BCr2 in I4/mcm, tetragonal, at p = 4.5 GPa / r²SCAN / volumetric strain -1.390 %
C6F15P in R-3, rhombohedral, at p = 6 GPa / HSE06+D3 / volumetric strain -19.75 %
TcF6 in R-3, at 2 GPa / r2SCAN+D3(BJ) / volumetric strain -9.338 %
Hf2Zr2C3O in R-3m, at 15 GPa / r²SCAN / volumetric strain -5.710 %
CoFePt in P63/mmc, hexagonal, at p = 1.5 GPa / PBEsol / volumetric strain -0.610 %
S3SeVW in P3m1, trigonal, at p = 2 GPa / r2SCAN+D3(BJ) / volumetric strain -3.915 %
Ge2Hf3 in P4/mbm, tetragonal, at p = 5 GPa / r²SCAN / volumetric strain -3.292 %
AsBi2ClSe in I-4m2, tetragonal, at p = 1 GPa / r²SCAN / volumetric strain -1.863 %